We ran PET-OMAD-S (machine-learned potential) on Al₂InScN₄ (R3̄m) and found that its atomic volume is 10.1 Å³ per atom.
When ordered Zn₀.₅Hg₀.₅S (Pmn2₁) (under biaxial strain of -1.5% in the (001) plane) is calculated with GGA-PBEsol, the energy relative to the unstrained structure is 2.132 meV atom⁻¹ and the average in-plane stress (tensile positive) is -0.809 GPa.
We ran GGA-PBEsol on TiRu₂Nb (Fm3̄m) and found that its density of states N(E) averaged over approximately EF ± 0.2 eV is 1.015 states/eV per atom, its average Fermi velocity is 3.125 10⁵ m/s, its intraband plasma frequency ωp (isotropic average) is 4.733 eV and its orientation-averaged ρλ product is 9.397 10⁻¹⁶ Ω m².
We ran HSEsol on AgNi₄ (C2/m) and found that its atomic volume is 12.2 Å³ per atom.
We ran PET-OMat-S (machine-learned potential) on Ga₃Ni₄Mn (R3̄m) and found that its elastic modulus C44 is 34.99 GPa, its isotropic Poisson ratio (VRH) is 0.387, its polycrystalline longitudinal sound velocity is 4.851 km/s, its polycrystalline shear wave velocity is 2.081 km/s and its θD^el is 303.4 K.
We ran r²SCAN on Al₅Rh (P6̄2m) (remark: doubtful) and found that its free-carrier plasma energy in the c direction is 5.221 eV.
We ran MACE-MPA-0 (machine-learned potential) on LaIrCuZn (R3m) (on the lattice of SrIrCuZn) (remark: without LO-TO splitting) and found that its highest-frequency Γ mode without LO–TO splitting is 203 cm⁻¹.
We ran HSE on PdLi₂F₃Br (Amm2) (remark: doubtful: it includes the strain energy of another functional's geometry) and found that its formation energy from the elements is -1.85 eV per atom.
We ran optB88-vdW on ScAsO₄ (I4₁/a) and found that its CBM effective mass is 0.78 m0.
When ordered WSe₁.₂₅Te₀.₇₅ (P3m1) is calculated with rVV10, the bulk modulus B0 is 47 GPa.
When PdLaGe₂Si (I4mm) (under biaxial strain of +2% in the (100) plane) is calculated with HISS, the calculated electronic band gap is 0.00 eV.
We ran GGA-PBEsol on Zn₂HgCd₂S₅ (R3m) and found that its calculated electronic band gap is 0.64 eV.
When MoWSiGe₃ (Cm) (uniaxial strain ε = +1% along [100]) is calculated with MACE-MPA-0 (machine-learned potential), the atomic volume is 15.1 Å³ per atom.
We ran HSE on Sc2CoNi5B4 (Cmmm) and found that its formation energy from the elements is -0.46 eV per atom.
We ran HISS on Ni₅Hf (Cmmm) and found that its atomic volume is 11.8 Å³ per atom.
We ran HSE12s+SOC on CuHfSc₂ (P4/mmm) (uniaxial strain ε = -1% along [001]) and found that its density of states N(E) averaged over approximately EF ± 0.2 eV is 0.892 states/eV per atom, its average Fermi velocity is 2.722 10⁵ m/s, its energy relative to the unstrained structure is 0.612 meV atom⁻¹ and its uniaxial tensile stress (negative in compression) is -1.070 GPa.